First-principles data

## monoclinic Ge₅Si₇ [P2, #3], neutral Si monovacancy (VSi) (site 2 of 5), 48-atom cell, Ge-rich
HSE results
remark: doubtful: it includes the strain energy of another functional's geometry
energy of formation: 3.82 eV

## cubic GaPtV₆ [Pm3̄, #200], neutral Pt monovacancy (v_Pt), 32-atom cell, from the pure elements
HSE results
remark: doubtful: it includes the strain energy of another functional's geometry
energy of formation: 5.97 eV

## SrMg2WN4 [Pmn21], neutral Mg vacancy, 32-atom cell, from the pure elements
PET-OMat-S (machine-learned potential) results
energy of formation: 5.42 eV

## trigonal WSc₆Sb₂ [P31m, #157], neutral Sb on the Sc site (SbSc) (12-fold site), 27-atom cell, from the pure elements
SevenNet-l3i5 (machine-learned potential) results
energy of formation: 0.69 eV

## cubic RuV₂Ti [F4̄3m, #216], neutral Ti monovacancy (v_Ti), 32-atom cell, from the pure elements
HSE results
remark: doubtful: it includes the strain energy of another functional's geometry
energy of formation: 3.04 eV

## tetragonal Au₂Mg₄Ca [P4₂/mnm, #136], neutral Mg on the Au site (MgAu), 28-atom cell, from the pure elements
MS1 results
remark: doubtful: it includes the strain energy of another functional's geometry
energy of formation: 2.42 eV

## Mg4LaZn8 [C2/m], neutral Zn-on-Mg antisite (site 1 of 2), 26-atom cell, from the pure elements
SevenNet-l3i5 (machine-learned potential) results
energy of formation: -0.08 eV

## TiPt6Ga [P4/mmm], neutral N interstitial, 32-atom cell, from the pure elements
r²SCAN results
energy of formation: 2.63 eV

## orthorhombic AlAu₂ [Cmc2₁, #36], neutral Au monovacancy (VAu) (9-fold site), 36-atom cell, Al-rich
optPBE-vdW results
remark: doubtful: it includes the strain energy of another functional's geometry
energy of formation: -0.23 eV

## trigonal Sn₆InCu₃Au₂ [P3̄m1, #164], neutral Cu monovacancy (VCu) (next to 2 Au and 6 Sn), 36-atom cell, from the pure elements
r2SCAN+SOC results
remark: doubtful: it includes the strain energy of another functional's geometry
energy of formation: 0.16 eV

## Ta6AlGe [Pm-3], neutral Al-on-Ge antisite, 32-atom cell, from the pure elements
HSE results
remark: doubtful: it includes the strain energy of another functional's geometry
energy of formation: 0.43 eV

## tetragonal Au₂SrBa₄O₈ [I4/mmm, #139], neutral H interstitial (Hᵢ), 60-atom cell, from the pure elements
SG4 results
remark: doubtful: it includes the strain energy of another functional's geometry
energy of formation: 1.30 eV

## hexagonal Y₃O [P6₃22, #182], neutral O self-interstitial (Oᵢ), 24-atom cell, Y-rich
r²SCAN results
energy of formation: -0.09 eV

## La3Pd [Cmcm], neutral La vacancy (14-fold site), 24-atom cell, Pd-rich
r²SCAN results
energy of formation: 1.13 eV

## tetragonal Pt₄CaGe₂ [P4₂/mnm, #136], neutral H interstitial (Hᵢ), 28-atom cell, from the pure elements
HSE results
remark: doubtful: it includes the strain energy of another functional's geometry
energy of formation: 0.44 eV

## hexagonal PdPt [P6̄m2, #187], neutral Pd on the Pt site (PdPt), 36-atom cell, Pt-rich
optPBE-vdW results
remark: doubtful: it includes the strain energy of another functional's geometry
energy of formation: -0.03 eV

## monoclinic Zn₂CaNa₂O₄ [C2/m, #12], neutral Zn self-interstitial (Znᵢ), 27-atom cell, from the pure elements
r2SCAN-L results
remark: doubtful: it includes the strain energy of another functional's geometry
energy of formation: 1.80 eV

## Mo3S5Te, neutral Mo vacancy (next to 6 S) in a sheet, 27-atom cell, from the pure elements
HSE results
remark: doubtful: it includes the strain energy of another functional's geometry
energy of formation: 8.15 eV

## cubic RuMoNb₂ [Fm3̄m, #225], neutral N interstitial (Nᵢ), 32-atom cell, from the pure elements
r²SCAN results
energy of formation: -0.34 eV

## tetragonal Cu₂Mg₂Ca [I4/mmm, #139], neutral Cu self-interstitial (Cuᵢ), 25-atom cell, from the pure elements
optB88-vdW results
remark: doubtful: it includes the strain energy of another functional's geometry
energy of formation: 1.17 eV

## trigonal La₂Mg₆Si₃ [P31m, #157], neutral La monovacancy (VLa), 66-atom cell, from the pure elements
rSCAN results
remark: doubtful: it includes the strain energy of another functional's geometry
energy of formation: 3.81 eV

## triclinic Ga₂RaSiSe₆ [P1, #1], neutral Ga monovacancy (VGa) (site 1 of 2), 30-atom cell, from the pure elements
HSE results
remark: doubtful: it includes the strain energy of another functional's geometry
energy of formation: 3.80 eV

## Mg2Rh2Al [P4/mbm], neutral Mg vacancy, 40-atom cell, from the pure elements
GGA-PBEsol results
energy of formation: 2.61 eV

## triclinic Al₂InAs₃ [P1, #1], neutral As monovacancy (VAs) (site 4 of 6), 24-atom cell, from the pure elements
HSE results
remark: doubtful: it includes the strain energy of another functional's geometry
energy of formation: 3.05 eV